Simulation summary

1. TlIn$_3$F$_4$ (space group I4mm): r2SCAN+rVV10 density 6.801 g/cm³, mean distance to the nearest neighbour 2.329 Å, lattice constant a 4.962 Å, lattice constant c 12.39 Å, mean distance from Tl to its 5 nearest neighbours 2.720 Å, mean distance from In to its 5 nearest neighbours 2.540 Å
2. NaIn3As2Te2 (space group P-4m2): DFT (r2SCAN) density 4.846 g/cm³, mean distance to the nearest neighbour 2.743 Å, lattice constant a 4.406 Å, lattice constant c 13.63 Å, mean distance from the Na site to its 4 nearest neighbours 3.051 Å
3. NaMg$_2$Cd$_2$P$_3$ (space group R$\bar{3}$m): hybrid DFT (HSE06) density 3.636 g/cm³, mean distance to the nearest neighbour 2.624 Å, lattice constant a 4.305 Å, lattice constant c 33.25 Å, mean distance from the Na site to its 12 nearest neighbours 3.280 Å
4. FrAu$_3$S$_2$ (space group P$\bar{3}$m1): DFT (r2SCAN) density 7.861 g/cm³, mean distance to the nearest neighbour 2.584 Å, lattice constant a 6.385 Å, lattice constant c 5.253 Å, mean distance from the Au site to its 2 nearest neighbours 2.325 Å
5. Hf4NiGe (space group I422): DFT (r2SCAN) density 12.59 g/cm³, mean distance to the nearest neighbour 2.736 Å, lattice constant a 6.475 Å, lattice constant c 5.319 Å, mean distance from the Ge site to its 10 nearest neighbours 2.751 Å
6. Na2SnZrTe4 (space group P2/m): DFT (r2SCAN) density 5.171 g/cm³, mean distance to the nearest neighbour 3.034 Å, lattice constant a 7.706 Å, lattice constant b 4.316 Å, lattice constant c 7.776 Å, β of the conventional cell 108.0 °
7. Sr5Sb2OTe (space group P4/mmm): DFT (r2SCAN) density 4.664 g/cm³, mean distance to the nearest neighbour 2.966 Å, lattice constant a 4.937 Å, lattice constant c 12.05 Å, mean distance from the Sr site to its first shell of neighbours 3.076 Å
8. Hg3S2Se (space group Immm): DFT-PBEsol density 9.764 g/cm³, mean distance to the nearest neighbour 2.715 Å, lattice constant a 3.884 Å, lattice constant b 5.579 Å, lattice constant c 11.70 Å, mean distance from the Hg site to its 6 nearest neighbours 2.765 Å